Simulation summary

- orthorhombic Nb2Ti2ZrHfN6 (Amm2): SevenNet-l3i5 (machine-learned potential) (remark: doubtful: the cell and its end members may not have kept one structure) energy of mixing from ZrTiNbN3 and HfTiNbN3 in the I4mm structure 0.045 meV/atom